First-principles data

* Sr2HfSnO6 [Pmna, No. 53]: MACE-MPA-0 (machine-learned potential) E_f -2.97 eV/atom
* 1T-HfS2 [P-3m1], sheet, 1 layer: HSE06 E_vac − E_CBM 4.90 eV
* AlGa3P2As2 [Pm]: PBEsol ρ_calc 4.341 g/cm^3, average distance from each atom to its closest neighbor 2.380 Å, lattice parameter a 5.549 Å, b 3.929 Å, unit-cell parameter c 7.858 Å, lattice angle β of the conventional cell 90.03 degrees
* ZrGeO4 [F222, No. 22]: PBEsol highest zone-center phonon frequency of the computed cell 823.2 cm^-1
* Co2Cu2Al [Imm2]: rVV10 average DOS within approximately ±0.2 eV of the Fermi level 0.662 states/eV per atom, near-E_F spin polarization -37.57 %, largest on-site spin moment 1.461 μ_B
* Si2CGe [P3m1, No. 156], P on the C site (PC) (site 1 of 2), 1/8 substitution: GFN1-xTB (tight binding) average DOS within approximately ±0.4 eV of the Fermi level 0.136 states/eV per atom
* CoNiSi2 [Pmn2_1, No. 31], (010) surface plane, film thickness 15.5 Å: r2SCAN average DOS within approximately ±0.2 eV of the Fermi level 0.507 states/eV per atom
* Al2AsSb [P3m1], (11-20) surface, 8.4 Å film: PBEsol ionization potential 5.17 eV
* ordered W0.5Mo0.5S2, neutral missing Mo atom (VMo) in a sheet, relative to the pure elements, supercell of 36 atoms: PET-MAD-S 1.6 (machine-learned potential) defect formation enthalpy ΔH_f 5.91 eV
* GaGe2SbTe5 [P3m1, No. 156], neutral missing Te atom (VTe) (next to 6 Ge), relative to the pure elements, supercell of 36 atoms: PET-MAD-S 1.6 (machine-learned potential) (remark: doubtful: it includes the strain energy of another functional's geometry) defect formation enthalpy ΔH_f 1.34 eV
* Ti2CuAl [Pmmm, No. 47], neutral N at an interstitial site (N_i), relative to the pure elements, supercell of 32 atoms: PBE defect formation enthalpy ΔH_f -2.41 eV
* AlInGa4N6 [Cmm2, No. 35]: PET-OMat-S (machine-learned potential) (remark: doubtful: it includes the strain energy of another functional's geometry) enthalpy of mixing ΔH_mix from the Fmm2 end members AlGa2N3 and InGa2N3 40.92 meV per atom
* SiGe2N4 [P2_1/m, No. 11], (010) surface plane, film thickness 6.0 Å: PBE0@PBE E_vac − E_CBM 4.10 eV
* KYS2 [R-3m], (11-20) surface, 4.1 Å film: r2SCAN ionization potential 5.56 eV
* Cr3GeN [P-42_1m, No. 113], (100) surface plane, film thickness 10.6 Å: LDA (remark: doubtful: it includes the strain energy of another functional's geometry) E_surf 2.64 J/m2
* Si, (001) surface plane, H-terminated 4.1 Å slab: LDA γ (relative to bulk and molecular H2) 0.350 J/m2